hybrid DFT (HSE06) predicts that an O vacancy with one H 2.5 Å away (charge 0; as H on metal; the missing O was bonded to 1 Ga and 2 Zn; the metals nearest to the vacant site are Ga at 1.7 Å, Zn at 1.8 Å, Zn at 2.2 Å, Ga at 3.5 Å and Zn at 3.6 Å) in InGaZnO4 (amorphous, low density, 5.24 g/cm³) (remark: not checked against measurements; a learned potential made the glass) has an energy relative to the mean of the two neighbouring charge states (positive if this form is never stable) of 1.06 eV.